DFT results

When UMoC2 (001) (Pnma, #62) (16.5 Å thick) is calculated with r2SCAN+SOC, the DOS near EF (about ±0.2 eV) is 1.103 states/eV per atom.
When Ir5Pt (110) (P4/mmm, #123) (7.7 Å thick) is calculated with r2SCAN meta-GGA (remark: doubtful), the DOS near EF (about ±0.2 eV) is 1.400 states/eV per atom.
When Ru2Rh3Pt4 (100) (C2/m, #12) (16.4 Å thick) is calculated with r2SCAN+SOC, the DOS near EF (about ±0.2 eV) is 1.335 states/eV per atom.
When Pd6Au5Ag (001) (P2/m, #10) (13.7 Å thick) is calculated with r2SCAN meta-GGA, the DOS near EF (about ±0.2 eV) is 0.636 states/eV per atom.
When TiRh2Si (100) (I4/mmm, #139) (3.9 Å thick) is calculated with HSE06 hybrid DFT, the DOS near EF (about ±0.2 eV) is 0.590 states/eV per atom.
When BaCuGa2 (110) (Cmcm, #63) (7.8 Å thick) is calculated with HSE12s, the DOS near EF (about ±0.2 eV) is 0.623 states/eV per atom.
We ran HSE06 hybrid DFT on LaRu2Si2N (I4/mmm, #139) and found that its DOS near EF (about ±0.2 eV) is 0.151 states/eV per atom.
When Au2Cu (P-62m, #189) is calculated with vdW-DF3-opt1, the DOS near EF (about ±0.2 eV) is 0.289 states/eV per atom.
We ran DFT (PBEsol) on a (110) film of VNi5 (about 9 Å thick ({311} on the underlying cubic axes), with Co for the outermost Ni) (remark: doubtful) and found that its DOS near EF (about ±0.2 eV) is 1.205 states/eV per atom, its spin polarisation in the vicinity of the Fermi level is -42.59 % and its largest atomic spin magnetic moment is 1.657 μ_B.
When the (001) surface of Pt4In (Imma) (6.9 Å film) is calculated with r2SCAN meta-GGA, the DOS near EF (about ±0.2 eV) is 0.946 states/eV per atom.
We ran DFT (PBEsol) on Ti7Ni6 (10-11) (R-3m, #166) (12.3 Å thick) and found that its DOS near EF (about ±0.2 eV) is 1.376 states/eV per atom.
We ran r2SCAN+D3(BJ)-ATM+SOC on Au2Cu2SnSb (100) (I4mm, #107) (6.2 Å thick) (remark: doubtful) and found that its DOS near EF (about ±0.2 eV) is 0.358 states/eV per atom.
When the (110) surface of MgRuNiGa (F-43m) (6.3 Å film) is calculated with HISS, the DOS near EF (about ±0.2 eV) is 0.466 states/eV per atom.
When VNbCSn (11-20) (P-6m2, #187) (4.7 Å thick) is calculated with r2SCAN meta-GGA, the DOS near EF (about ±0.2 eV) is 0.532 states/eV per atom.
When CuGe2As3 (100) (Imm2, #44) (7.9 Å thick) is calculated with DFT-LDA, the DOS near EF (about ±0.2 eV) is 0.254 states/eV per atom.
We ran r2SCAN meta-GGA on PdAu2Sn2Sb2 (010) (C2/m, #12) (10.6 Å thick) and found that its DOS near EF (about ±0.2 eV) is 0.438 states/eV per atom.